{"formula": "CrB-type ZrSi", "case": "Fe as a dilute alloying solute", "xc": "DFT (r2SCAN)", "ΔH_sol(Fe on Zr site) [eV]": 1.32, "heat of solution of iron on the zirconium sublattice at the solubility limit [eV]": 1.92, "ΔV per Fe-for-Zr substitution [Å^3]": -5.9, "Fe–vacancy binding energy for Fe on the Zr site [eV]": 0.25}